Calculated properties

At the DFT-PBEsol level, the band of the Si-O stretch of O bonded to Mo and Si (mixed with the Mo-O stretch of O bonded to Mo and Si; one mode per cell) at the reacting site after the step O-MoCl3(OH)* + H2O → O-MoCl2(OH)2* + HCl (earlier: MoCl5 binds at O-H and loses Cl as HCl, then H2O replaces the grafted group's Cl with OH, releasing HCl) on (101)-oriented alpha-cristobalite SiO2 with 4.9 Q3 Si-OH surface sites per nm² (1.6 nm² supercell) (remark: the product may have lower forms) shows a d_avg of the bonds involved in the stretching mode of 1.663 Å.

According to rev-vdW-DF2, the reaction Ti(N(CH3)2)4* → Ti(CH3NCH2)(N(CH3)2)3* + H* on Si-terminated C54-TiSi2(111) precovered with 3.9 N(CH3)2 per nm² (1.82 nm² cell) (remark: the search may have missed a lower arrangement of the layer) has a breaking C-H bond distance at the TS of 2.24 Å, a transition-state imaginary-mode wavenumber with immobile slab atoms, sign dropped of 47 cm^-1, a q_ads(TS), net Bader charge of -0.33 e and a ZPE correction to the forward barrier of -0.15 eV.

At the DFT-r2SCAN level, vacancy-mediated Re diffusion in Ti2AlC in No. 194 (on the Al sublattice, in a pair with one Al vacancy) (remark: this method missed its lab check) shows an activation energy of diffusion at a fixed vacancy concentration of 0.65 eV.

According to r²SCAN ΔSCF, a Ga atom (neighbours O at 1.84, 1.88 and 1.91 Å; H at 1.54 Å; nearest metal Zn at 2.79 Å; 1.54 Å from the defect) at an O vacancy holding one H (charge -1; as H on metal; the missing O was bonded to 3 Ga; nearest metals Ga at 1.5 Å, Ga at 1.9 Å, Ga at 2.0 Å, Zn at 2.5 Å and Zn at 3.4 Å) in amorphous Ga-Zn oxide (Ga:Zn = 1:2) (remark: not checked against measurements; a learned potential made the glass; it may ionize in a larger cell; metals trap two of the electrons, and in HSE06 such forms are almost never as stable as charge +1; without the cell's charged background, about 0.2 eV higher per unit of positive charge) has a Ga 2p binding energy relative to the average for gallium in the defect-free film of -0.46 eV.

According to rev-vdW-DF2, HCOOH* decomposition to CHOH* and O* on the (111) face of iridium carrying 3.1 acetylacetonate groups per square nanometer (1.61 nm² cell, acac: acetylacetonate) (remark: not checked against measurements; the layer rearranges into a lower form than its reference; the layer has a lower arrangement that the search missed; the search may have missed a lower arrangement of the layer) has an energy of reaction with all species adsorbed separately of 1.19 eV.

At the DFT-r2SCAN level, amorphous Cu50Ta50 with one Ta atom replaced by Pd (mean value over the sites sampled) (remark: this method missed its lab check; a learned potential made the glass; only 2 sites gave a value; sites were chosen for an easy hop of the host's atom) shows a relative activation energy for vacancy hopping vs Ta (barrier difference less binding) of 0.36 eV.

According to r²SCAN molecular dynamics, one impact of a neutral 50 eV Ar atom on Si(100)-(2×1), with one H on each dimer atom (incident at 55° from the normal, on a line that passes 1.74 Å from H 1.4 Å above the top and 0.54 Å from H 1.4 Å above the top, slab at 0 K, depths below the host's highest atom, negative above it) (remark: one trajectory, not a mean) has a projectile depth after 26.1 fs of -2.02 Å, a projectile depth after 30.4 fs of -1.68 Å, a projectile depth after 38.3 fs of -1.16 Å, a projectile depth after 55.4 fs of -0.69 Å, a projectile depth after 87.4 fs of -0.40 Å and a projectile depth after 134.7 fs of -1.99 Å.

At the DFT-r2SCAN level, Co_i in B-niobium(V) oxide (remark: a lower state may be missing) shows a μ_Co in the PAW sphere at defect charge state q = +7 of 1.28 μB, a μ_Co in the PAW sphere at defect charge state q = +5 of 1.13 μB, a μ_Co in the PAW sphere at defect charge state q = +4 of 0.74 μB, a μ_Co in the PAW sphere at defect charge state q = +2 of 2.58 μB and a μ_Co in the PAW sphere at defect charge state q = +1 of 2.06 μB.

At the LAK on r²SCAN geometries level, an O atom (bonded to 1 Ga and 3 Zn; 2.47 Å from the defect) at an O vacancy with one H 4.2 Å away (charge -1; as H on metal; the missing O was bonded to 1 Ga and 3 Zn; the metals nearest to the vacant site are Zn at 1.4 Å, Zn at 1.4 Å, Zn at 1.6 Å, Zn at 3.4 Å and Zn at 3.4 Å) in a-In–Ga–Zn–O with cation ratio In:Ga:Zn = 1:3:6 (remark: such values missed their lab check; a learned potential made the glass; metals trap two of the electrons, and in HSE06 such forms are almost never as stable as charge +1; the sign means little, as η is near 1) shows a ¹⁷O NMR quadrupolar coupling parameter C_Q of 3.77 MHz.

According to DFT-r2SCAN, an O atom (bonded to 3 In and 1 Zn; 3.96 Å from the defect) at interstitial H (charge +1; as a hydroxyl; nearest metals Ga at 2.7 Å, In at 2.7 Å, In at 2.8 Å, In at 2.9 Å and In at 3.0 Å) in a-In–Ga–Zn–O with cation ratio In:Ga:Zn = 4:1:1 (remark: not checked against measurements; a learned potential made the glass; includes a lasting rearrangement of the glass; without the cell's charged background, about 0.2 eV higher per unit of positive charge; with the core hole its sign may differ) has an initial-state oxygen 1s core-electron binding energy minus its mean value in the film without defects of 0.03 eV and an O 1s binding energy shift in the initial-state approximation, relative to the same atom without the defect of 0.28 eV.

According to r²SCAN with semicore states, an O atom (bonded to 1 In and 2 Ga at 1.85 to 2.14 Å) in a-In–Ga–Zn–O with cation ratio In:Ga:Zn = 1:4:1 (quenched, defect-free, sample ID 6) (remark: such values missed their lab check; a learned potential made the glass) has a ¹⁷O NMR quadrupolar coupling parameter C_Q of 5.15 MHz.

At the PBE0-D3(BJ)/SMD//B3LYP-D4 level, the reaction in water of the HF2⁻ anion with the silicon nitride model compound SiF3-NHSiH3 to break the Si–N bond (microsolvated with 1 extra H2O, 1 mol·L⁻¹ etchant, associative (via adduct)) (remark: this method missed its lab check; the vibrations don't confirm a saddle; with so few waters the separated reactants lie too high, so the etchant seems too reactive) shows a ΔG_TS1 relative to the sum of the isolated reactants (Si–F bond making, T = 25 °C) of 24.6 kJ mol⁻¹.